Computed values

[HSE06] InIr2Sc4 (space group #166), neutral In-site vacancy (VIn), 49-atom cell, from the pure elements (remark: doubtful: it includes the strain energy of another functional's geometry): formation energy = 1.86 eV
[LDA] Ta4ZnCa3N4O8 (space group #111) (remark: doubtful: it includes the strain energy of another functional's geometry): E_mix (ref. CaTaNO2 and ZnTaNO2, both I4/mcm) = 1.341 meV/atom
[r2SCAN] Ga2Pt9Ta (space group #123), neutral Pt-site vacancy (VPt) (site 1 of 4), 24-atom cell: average outward relaxation of the first-neighbor shell around the defect = -0.047 Å, greatest distance moved by any host atom = 0.074 Å
[PET-OMat-S (machine-learned potential)] Cu2MgSiSe3Te (space group #8): E_form = -0.46 eV/atom